* ZrNbCGe in P-3m1: PBEsol+DMFT calculated band gap 0.0 eV
* RbSbCl3F in P1: GGA-PBEsol volume 30 Å³/atom
* Ca4TaNbN6 in C2: PET-OMat-S (machine-learned potential) formation energy -1.3 eV/atom
* Sc2Ag3 in I4/mmm: r2SCAN-L density of states within about 0.4 eV of the Fermi level 0.715 states/eV per atom
* Zr3N2S in P63/mmc: r2SCAN meta-GGA resistivity from phonons at 300 K (in the basal plane) 50.62 μΩ cm, resistivity from phonons at 300 K (along c) 45.12 μΩ cm, electron-phonon coupling constant λ 0.436, electrons' mean free path at 300 K 5.370 nm
* zinc monoxide in P3m1, (0001) plane strained biaxially by +2.4%, remaining dimensions unchanged: r2SCAN meta-GGA calculated band gap 1.1 eV [experimental value: unstrained ZnO (phase not stated): band gap = 3.4 eV (bulk, experimental value)]
* Mg2Rh in C2/m: r2SCAN meta-GGA volume 17 Å³/atom
* GeSi2C3 in P3m1: GGA-PBEsol (remark: without LO-TO splitting) highest zone-center phonon 903 cm-1
* BeSnPAs in Cc: GGA-PBEsol volume 21 Å³/atom
* CaCuTeF in P4/nmm: r2SCAN meta-GGA formation energy -2.1 eV/atom
* Ba5N2S2 in C2/m: r2SCAN+SOC hole mass (harmonic mean over directions) 2.307 m_e
* silicon(IV) sulfide in P3221, 1.5 GPa: HISS calculated band gap 3.9 eV
* ScBiS2 in C2/c, -2.4% [010] uniaxial strain: DFT-LDA (remark: without LO-TO splitting) highest zone-center phonon 381 cm-1
* RbTaAs2 in I-42d, lattice fixed to that of KTaAs2: GGA-PBEsol lowest optical phonon at the zone centre (negative if imaginary) -25.21 cm⁻¹
* Sn4S5 in I4/m, +1.2% equibiaxial strain in (110): PET-OMAD-S (machine-learned potential) (remark: without LO-TO splitting) highest zone-center phonon 207 cm-1
* K2PbHfTe4 in P2/m, 1 GPa: BLYP volume 37 Å³/atom